Formula	Symmetry	System	Theory	Volume [Å³/atom]
copper nickel indium antimonide Cu$_3$Ni$_3$In$_2$Sb$_2$	Pmm2	ε$_{biax}$ = -2.4% in the (001) plane	PET-MAD-S 1.6 (machine-learned potential)	15.8